DFT results

At the DFT (r2SCAN) level, CuAu$_2$RhO$_4$ (space group R-3m, no. 166) shows a heat of formation of -0.52 eV/atom.